Simulation summary

* TiBr2, vanadium on the Ti site in a sheet, dopant: V, 25%: PBEsol+SOC largest magnitude of the atomic orbital moment μ_L 0.003 Bohr magnetons
* (101) tetragonal FeNi2 surface in I41/amd, no. 141, 10.3-Å-thick slab: DFT (PBEsol) workfunction 4.55 eV
* (100) tetragonal ScAg8 surface in I4/mmm, no. 139, 8.6-Å-thick slab: r2SCAN meta-GGA mean NN distance 2.857 angstrom, extent of the slab's atomic coordinates along the surface normal 7.191 angstrom, smallest interatomic separation 2.829 angstrom
* orthorhombic Fe4GaAl3 in Pmmm, no. 47, Os on the Fe site (Os_Fe) (next to 8 Al), sublattice concentration 1/16: DFT (PBEsol) a 2.873 angstrom, lattice constant b 4.035 angstrom, lattice parameter c 8.078 angstrom, ⟨d_NN⟩ (dopant site, 8-fold coordination) 2.513 angstrom, atomic volume change ΔΩ/Ω_0 1.436 %